gas-phase silylation Ni(dmap)2 + Si2H6 → Ni(SiH3)(dmap) + SiH3OCH(CH2N(CH3)2)(CH3), dmap: 1-dimethylamino-2-propoxide by ωB97X-D3(BJ) => Ni-O distance (reacting bond in the first reactant) 1.84 Å, Ni-O Mayer bond order (reacting bond in the first reactant) 1.19, Hirshfeld charge on the Ni in the first reactant 0.17 e, Si-Si distance (reacting bond in the second reactant) 2.33 Å, Si-Si Mayer bond order (reacting bond in the second reactant) 0.95, Hirshfeld charge on the Si at the reaction site in the second reactant 0.2 e